Crystal & Symmetry & Case & Theory & Remark & Result \\
\hline
4H-carborundum & - & Sc–O defect pair (Sc$_{Si}$–O$_{C}$), 4H polytype, charge -1, Cs symmetry, atom: the defect's O, with 2 Si and 1 Sc as neighbours & r2SCAN meta-GGA & - & Einstein frequency along the stiffest axis (all other atoms fixed) 789 cm⁻¹; Einstein-oscillator wavenumber ν̃_E for one atom vibrating along its second-stiffest axis in an otherwise rigid lattice 545 cm⁻¹; lowest principal Einstein frequency of the atom with the rest of the lattice held fixed 331 cm⁻¹ \\
Ni(CH$_2$CHCH$_2$)$_2$* → Ni(CH$_2$CHCH$_2$)(CH$_2$CCH$_2$)* + H* step on Ni-terminated δ-Ni$_2$Si(100), indexed with b < a < c, at an Si precoverage of 13.4 nm⁻² & - & 1.05 nm² cell & rev-vdW-DF2 & the barrier may be far too high, as the path may not begin at the reactant's lowest pose; the surface itself rearranges; DFT didn't follow the whole path & C–H distance in the transition state, breaking bond 1.59 Å; imaginary frequency of the transition state (magnitude, rigid slab) 1057 cm⁻¹; net atomic Bader charges summed over the adsorbate in the transition state -2.08 e; ΔE$_{ZPE}$‡ for the forward reaction -0.20 eV \\
adsorbate-free amorphous InGaZnO$_4$ & - & band of the antisymmetric deformation of CH3 bonded to two Zn (2 modes per cell) at the reacting site after the step AlMe2* → AlMe* + Me* (earlier: AlMe3 monomer dissociates at its bond to Me), 1.2 nm² cell & r2SCAN+rVV10 & such values missed their lab check in r2SCAN+rVV10; one small patch, and a learned potential made the glass; the product may have lower forms & lowest harmonic normal-mode frequency within the band 1431 cm⁻¹; ω$_{harm}$ (highest mode of the band) 1444 cm⁻¹ \\
Tc-substituted 2H-WS$_2$ (P63/mmc, 4.17% of W replaced, N_Tc = 7.7×10²⁰ cm⁻³) & - & bulk layered crystal, periodic array of neutral dopants, at the undoped r2SCAN+rVV10 lattice, site symmetry mm2, no spin-orbit coupling & LAK on r2SCAN+rVV10 geometries & not checked against measurements; another form is close in energy, and other methods may prefer it & theoretical mean position of the majority-spin Tc d level in the band gap with respect to the valence band top 0.62 eV; theoretical E$_d$,min − E$_V$ for the majority-spin Tc d level in the gap 0.46 eV; theoretical maximum energy of the majority-spin Tc d-derived gap states above the VBM 0.69 eV; occupation of the in-gap Tc d level in the majority-spin channel 100 %; localisation on the Tc atom of the majority-spin in-gap Tc d band 33 % \\
titanium monocarbide & Fm$\bar{3}$m, cubic & He interstitial defect, He takes a site of C and pushes that atom out, under 1 bar of He, if no compound forms & PBEsol on rescaled r2SCAN geometries & not checked against measurements & log10 of the equilibrium concentration of dissolved He in atoms per host atom at 100 °C -66.3; log10 of the equilibrium concentration of dissolved He in atoms per host atom at 400 °C -38.9; log10 of the equilibrium concentration of dissolved He in atoms per host atom at 800 °C -26.2 \\
lone Ta ad-atom on Ir(110) & - & - & DFT (PBEsol) & the same calculation in r2SCAN+rVV10 missed its lab check on barriers & minimum activation energy for surface diffusion by hopping 0.866 eV; adatom migration barrier for hopping in the second most favourable direction 2.186 eV; adatom–surface atom exchange barrier, E$_{ex}$ 0.893 eV \\
aqueous oxidation of the Si-H bond of SiH(NH2)2-H (a cluster model of hydrogen-rich nitride or polysilazane) by peracetic acid & - & 3 further explicit waters, etchant at 1 mol/L, multistep oxidation & PBE0-D3(BJ)/SMD//B3LYP-D4 & this method missed its lab check & Gibbs free energy of the reactant complex relative to the separated reactants at 25 °C 21.3 kJ mol⁻¹; ΔG of the adduct intermediate with respect to the separate reactants at 25 °C -25.0 kJ mol⁻¹; Gibbs free energy change from the free reactants to the second transition state (H–O bond forms as the Si–H and O–O bonds break) at 25 °C 16.8 kJ mol⁻¹; relative free energy of the product complex (PC) at 25 °C, with the sum of the isolated reactants set to zero -504.0 kJ mol⁻¹ \\
the reaction Ru(CH3C(CH2)CH3)Cl3* → RuCl3* + CH3C(CH2)CH3* on Al/Ru-terminated RuAl(110) & - & - & rev-vdW-DF2 & the barrier may be far too high, as the path may not begin at the reactant's lowest pose & Ru–C distance in the transition state, breaking bond 3.02 Å; imaginary frequency of the transition state (magnitude, rigid slab) 105 cm⁻¹; net atomic Bader charges summed over the adsorbate in the transition state -1.55 e; ΔE$_{ZPE}$‡ for the forward reaction -0.07 eV \\